Simulation summary

## ordered Cd0.75Zn0.25S [No. 115], In at the Cd position (site 2 of 2), 1 in every 12 substituted
r²SCAN results
substitution energy: 1.05 eV

## MgCd4S2Te3 [R3m], (11-20) surface, 6.6 Å film
PBEsol results
E_vac − E_VBM: 5.53 eV

## Y4Ge2N [No. 139]
r2SCAN+rVV10 results
E_f: -1.20 eV per atom

## Ca4PdAg [No. 124], Pt at the Pd position, 1 in every 4 substituted
PBEsol results
DOS within ~0.4 eV of EF: 0.700 states/eV per atom

## Hf3Pd5 [P4/mmm], (110) surface, 9.6 Å film
WC results
remark: doubtful: it includes the strain energy of another functional's geometry
surface energy γ: 1.83 J/m^2

## Sr2RuRhGe2 [P-4m2], neutral Rh-on-Ge antisite, 24-atom cell, from the pure elements
PET-OMat-S (machine-learned potential) results
remark: doubtful: it relaxed to a cell whose proportions differ from the given one's by over 8%
ΔEf: 2.54 eV

## IrAl2 [No. 157], Zn at the Al position (13-fold site), 1 in every 36 substituted
r2SCAN+D3(BJ)+SOC results
remark: doubtful: it includes the strain energy of another functional's geometry
substitution energy: 0.82 eV

## stannite copper cadmium germanium selenide [No. 121], Bi at the Cd position, 1 in every 5 substituted
PBEsol results
remark: doubtful: the moment doesn't fit the electron count, so bands are partly filled on this k-mesh
net μ_spin per cell: 0.554 μB
maximum site-projected spin moment: 0.067 μB

## Co2Pt, (001) film, about 11 Å thick
WC results
remark: doubtful
spin polarization near the Fermi level: -76.29 %

## Cu7IrAl8O16 [No. 12], dopant pair: middle
PBEsol results
remark: doubtful: the moment doesn't fit the electron count, so bands are partly filled on this k-mesh
net μ_spin per cell: 2.798 μB
maximum site-projected spin moment: 0.608 μB

## MnCu2Ge [No. 63]
PBEsol+DMFT results
calculated energy gap: 0.00 eV

## Hg2ZnSeTe2 [No. 156], neutral Se on the Hg site (next to 4 Te), cell size N_atoms = 24
LDA results
net μ_spin per cell: 1.914 μB
maximum site-projected spin moment: 0.786 μB

## (10-11)-oriented Rh2Co3 surface [No. 166], slab thickness = 8.9 Å
PBEsol results
surface energy γ: 2.63 J/m^2

## Sc2Ag3Ga2 [No. 12], Hg at the Ga position, 1 in every 8 substituted
r²SCAN results
DOS within ~0.4 eV of EF: 0.537 states/eV per atom

## Hf4MoC5 [No. 166]
PBEsol results
remark: doubtful: the cell's symmetry or starting geometry may have kept it from a lower structure
DOS within ~0.4 eV of EF: 0.224 states/eV per atom

## Y4BiTe2S [Imma]
WC results
remark: doubtful: it includes the strain energy of another functional's geometry
alloy formation enthalpy from the Cmmm parent compounds Y4BiTe3 and Y4BiS3: 88.99 meV atom⁻¹